r²SCAN+D4 gives a (010)-oriented surface of montroydite (mercuric oxide) in Pnma, orthorhombic a surface energy σ of 0.30 J/m².
Boltzmann equation in r²SCAN gives orthorhombic Be3S2Se in Cmc2_1, orthorhombic (temperature: 300) an orientationally averaged κ_lat at room temperature from r2SCAN of 47.9 W/m-K, a minimum principal component of κph(300 K) from the BTE at the r²SCAN level of 44.11 W/m-K, a κL,max/κL,min at room temperature (r2SCAN, BTE) of 1.21, an average frequency-normalised phonon linewidth at room temperature (Boltzmann transport, r2SCAN) of 0.34 % and a coherence fraction κC/(κP + κC) at room temperature from r2SCAN BTE calculations of 0.25 %.
r2SCAN meta-GGA predicts that rhombohedral AsLiTe2 in R-3, rhombohedral has a ρ of 4.61 g/cm^3, a decomposition energy (negative if stable) of 39 meV per atom and a cohesion energy of 2.66 eV atom⁻¹.
r2SCAN meta-GGA predicts that tetragonal BaO3Pd2(103) in I4_1/amd, tetragonal has a surface energy σ of 1.28 J/m².